Calculated properties

DFT (PBE) predicts that CaBe₂Si₂ (calcium beryllium silicide) in No. 139 has an E_form of -0.23 eV/atom. r2SCAN meta-GGA gives intermetallic SrAu₃In₃ in No. 59 an E_form of -0.56 eV/atom. r2SCAN meta-GGA gives EuGdAs (europium gadolinium arsenide) in No. 139 an E_form of -1.13 eV/atom. r2SCAN meta-GGA gives LiMnPd2 in Fm-3m an E_form of -0.48 eV/atom. r2SCAN+rVV10 gives K₂RhO₂ (potassium rhodium oxide) in No. 71 an E_form of -1.18 eV/atom. r2SCAN meta-GGA predicts that intermetallic La₂Fe₅Co₉Zn₃ in No. 160 has an E_form of -0.04 eV/atom. r2SCAN+rVV10 gives TlBiFe₂O₅ (thallium bismuth iron oxide) in No. 123 an E_form of -1.41 eV/atom. DFT (PBE) gives intermetallic Li₃Pb in No. 225 an E_form of -0.33 eV/atom. r2SCAN meta-GGA predicts that intermetallic Ca₂ZrAu₃Sn₃ in No. 44 has an E_form of -0.71 eV/atom. r2SCAN meta-GGA gives intermetallic MnCoGa₂ in No. 139 an E_form of -0.18 eV/atom. HSEsol predicts that Cs₃Cu₃Sb₂ (cesium copper antimonide) in No. 164 has an E_form of -0.27 eV/atom. DFT (PBE) gives Eu₂VI₆ (europium vanadium iodide) in No. 148 an E_form of -1.24 eV/atom. r2SCAN+rVV10 gives GeAs2Te4 in R-3m an E_form of 0.14 eV/atom. DFT (PBE) predicts that CaTm2O4 in Fd-3m has an E_form of -3.42 eV/atom. DFT-LDA gives intermetallic LaNi₂Zn₂ in No. 139 an E_form of -0.28 eV/atom. r2SCAN+U gives CaMn₄O₈ (calcium manganese oxide) in No. 12 an E_form of -2.17 eV/atom. DFT (PBE) predicts that Ta2NbSi in I-4 has an E_form of -0.41 eV/atom. r2SCAN+D4 predicts that LiNb₂Te₄ (lithium niobium telluride) in No. 164 has an E_form of -0.68 eV/atom. r2SCAN meta-GGA predicts that K₂RuTaO₆ (potassium ruthenium tantalum oxide) in No. 194 has an E_form of -2.17 eV/atom. r2SCAN meta-GGA gives intermetallic BaRh₂Sn₂ in No. 139 (treated as non-magnetic) an E_form of -0.66 eV/atom. Experiment gives MnAs (kaneite, P63/mmc) a formation enthalpy of -57.3 kJ/mol (single crystal, 298.15 K). r2SCAN meta-GGA gives MnAs in Fm-3m an E_form of -0.40 eV/atom. DFT (PBE) predicts that V₂Ni₇Si (vanadium nickel silicide) in No. 12 has an E_form of -0.32 eV/atom. r2SCAN meta-GGA predicts that NaCuI₂ (sodium copper iodide) in No. 122 has an E_form of -0.78 eV/atom. DFT (PBE) gives PrRe₂Si₂ (praseodymium rhenium silicide) in No. 74 an E_form of -0.52 eV/atom. r2SCAN meta-GGA predicts that NaLuW₂O₈ (sodium lutetium tungsten oxide) in No. 35 (treated as non-magnetic) has an E_form of -2.63 eV/atom. r2SCAN meta-GGA gives Li₂CaTa₂O₇ (lithium calcium tantalum oxide) in No. 139 an E_form of -3.02 eV/atom. r2SCAN meta-GGA gives CaYTa2N4 in Pnnm an E_form of -1.53 eV/atom. DFT (PBE) gives Li₃TeI in No. 160 an E_form of -1.10 eV/atom. r2SCAN+U+rVV10 predicts that cryolite-type Na₃MnF₆ has an E_form of -2.95 eV/atom. r2SCAN meta-GGA predicts that NpZrC₂ (neptunium zirconium carbide) in No. 129 has an E_form of -0.57 eV/atom. r2SCAN meta-GGA predicts that intermetallic MnOsAl in No. 156 has an E_form of -0.37 eV/atom. When InTe (I4/mcm) is measured, the formation enthalpy is -0.373 eV/atom (298 K). r2SCAN+rVV10 predicts that NaCl-type InTe has an E_form of -0.39 eV/atom.